{"formula": "SnPbGeCSi8", "sg": "P1", "xc": "AM05", "remark": "doubtful: it includes the strain energy of another functional's geometry", "mixing energy relative to SnPbGe2Si8 and SnPbC2Si8 in the P1 structure [meV/atom]": 28.57}